Calculations on H interstitial in low-density amorphous InGaZnO₄ (4.75 g/cm³) (mean over sites) with HSE06 (relaxed in HSE06) (remark: a learned potential made the glass; probably too shallow; only 16 of 32 sites gave a value; leaves out levels buried in the valence band, so may be too shallow) yield an occupied KS level of H measured from the conduction-band minimum, q = -1 of -2.16 eV.

With DD-PBE0, we obtain for interstitial hydrogen in amorphous indium gallium oxide (In:Ga = 2:1) (mean over sites) (remark: a learned potential made the glass; leaves out levels buried in the valence band, so may be too shallow) an occupied KS level of H measured from the conduction-band minimum, q = -1 of -2.68 eV.